Within DFT-PBE, orthorhombic YReRu₂Si₂ (space group Cmmm, orthorhombic) (+2% [100] uniaxial strain, lateral dimensions fixed) (remark: doubtful) is found to have a density of states N(E) averaged over approximately EF ± 0.2 eV of 0.821 states/eV per atom.
YScAlN3 (space group Imm2) was studied in DFT-PBE, where its average volume per atom equals 11.8 Å³/atom.
rhombohedral Ru₂CoPdSi₈ (space group R3m, rhombohedral) (6 GPa) was studied in DFT-PBEsol, where its a-axis lattice constant equals 3.739 Å, its unit-cell parameter c equals 41.40 Å, its ρ_calc equals 5.884 g/cm^3 and its average distance from each atom to its closest neighbor equals 2.349 Å.
orthorhombic ordered Hf₀.₂₅Zr₀.₇₅O₂ (space group Pmm2, orthorhombic) (+2.4% [001] uniaxial strain) was studied in GLLB-SC, where its computed bandgap energy equals 7.40 eV.
Within DFT-PBE, Sc3Ga2Al3N8 (space group P3m1) is found to have a direction-averaged hole mass mh (harmonic mean) of 0.645 m_0.
rhombohedral ZrW₃TiC₅ (space group R3m, rhombohedral) (3 GPa) was studied in SevenNet-l3i5 (machine-learned potential), where its average volume per atom equals 10.9 Å³/atom.
trigonal MgCd₂HgS₄ (space group P3m1, trigonal) was studied in PET-OMat-S (machine-learned potential), where its elastic stiffness coefficient c44 equals 15.24 GPa, its Voigt-Reuss-Hill Poisson ratio ν_VRH equals 0.354, its longitudinal sound speed in the polycrystalline material equals 4.012 km/s, its speed of sound (shear waves, polycrystal) equals 1.908 km/s and its Debye temperature derived from elastic moduli equals 216.9 K.
Within DFT-PBEsol, a 2D form of VS₂ is found to have a lowest optical phonon frequency at Γ (imaginary shown as negative) of 207.6 cm⁻¹.
Within DFT (LDA), FeZnTe2 (space group R3m) (remark: not the ground state) is found to have a density of states N(E) averaged over approximately EF ± 0.2 eV of 1.352 states/eV per atom, a Fermi velocity averaged over the Fermi surface of 1.329 10⁵ m/s, a spin polarisation near the Fermi level of -78.24 % and a max. atomic spin moment ms of 3.100 Bohr magnetons.
orthorhombic MnCo₆ (space group Cmcm, orthorhombic) was studied in DFT-PBE (remark: doubtful: it includes the strain energy of another functional's geometry), where its ΔHf equals 0.28 eV atom⁻¹.
monoclinic Sc₂InN₃ (space group C2/m, monoclinic) (C2/m configuration, 44% heteroatomic pairs) was studied in vdW-DF-cx, where its computed bandgap energy equals 1.17 eV.
Within HSE03, rhombohedral Pb₂ZrTiO₆ (space group R3m, rhombohedral) is found to have a computed bandgap energy of 3.86 eV.
Cs2PdI2F4 (space group C2/m) (+0.5% uniaxial strain along [010]) was studied in DFT-PBE (remark: doubtful: the cell may not be fully relaxed), where its average volume per atom equals 32.1 Å³/atom.
Within PBE+D4, HgCuBr2 (space group P-4m2) is found to have a density of states N(E) averaged over approximately EF ± 0.2 eV of 0.608 states/eV per atom and a Fermi velocity averaged over the Fermi surface of 2.455 10⁵ m/s.
cubic ordered Ta₀.₅Nb₀.₅Co₂ (space group F4̄3m, cubic) was studied in DFT-PBEsol, where its ΔHf equals -0.23 eV atom⁻¹.
Within DFT-PBEsol, TiTa2MoCo8 (space group P3m1) is found to have a density of states N(E) averaged over approximately EF ± 0.4 eV of 1.458 states/eV per atom, a spin polarisation near the Fermi level of -7.16 % and a max. atomic spin moment ms of 0.620 Bohr magnetons.